{"formula": "ZrPd5In", "sg": "P4/mmm", "xc": "SG4", "DOS within ~0.2 eV of EF [states/eV per atom]": 0.244, "GH [GPa]": 60.60, "Hill Young's modulus EH [GPa]": 160.5, "C11 [GPa]": 209.0, "C12 [GPa]": 127.1, "C13 [GPa]": 128.1}